Simulation summary

DFT (LDA) run on GeInSbSe₄, nanosheet (remark: doubtful) finished: electron affinity = 5.39 eV
PBEsol0 run on cubic lithium bismuthide, under uniaxial strain of -2.25% in the [111] direction, other dimensions fixed finished: calculated direct gap E_g,dir = 2.281 eV
LDA (VWN) run on alpha-mercuric iodide finished: electron effective mass = 0.16 m_e [measured: HgI2 (phase not stated): electron mass = 0.39 m_e (along c, polaron mass, at 5 K or lower, cyclotron resonance)]
DFT-PBEsol run on LaNi2Zn (P63/mmc) finished: electronic density of states near the Fermi level (within about 0.4 eV) = 0.625 states/eV per atom
SevenNet-0 (machine-learned potential) run on Hg₂SSe (P3m1, trigonal) finished: average volume per atom = 28.9 Å^3/atom
HSE06+D4 run on 8H-silicon carbide (P6₃mc, hexagonal) finished: calculated direct gap E_g,dir = 3.856 eV [measured: SiC (3C, F-43m): smallest direct gap = 6.0 eV (298 K)]
DFT (LDA) run on CuSbF2Cl2 (P4mm) (remark: doubtful) finished: lowest Γ-point phonon frequency excluding acoustic modes (imaginary reported as negative) = -76.19 cm⁻¹
DFT-PBEsol run on Sn₂SO₅ (C2/m, monoclinic), cell parameters taken from Pb₂SO₅ finished: calculated band gap = 2.65 eV
rSCAN run on InGaBi2 (R3m) finished: electronic density of states near the Fermi level (within about 0.2 eV) = 0.072 states/eV per atom
SevenNet-0 (machine-learned potential) run on VCr₂As₂I₂ (C2/m, monoclinic), biaxial ε_∥ = -1%, (001) plane finished: strain energy = 1.326 meV per atom, average in-plane normal stress (+ tensile, − compressive) = -0.993 GPa
DFT-PBEsol run on FeAs₄ (C2/c, monoclinic), biaxial ε_∥ = +3%, (100) plane finished: average volume per atom = 18.7 Å^3/atom
PBEsol+D3(BJ) run on SnSiS₂Se₂, nanosheet, biaxial strain ε_∥ = +2.4% (remark: doubtful) finished: ionisation energy = 5.79 eV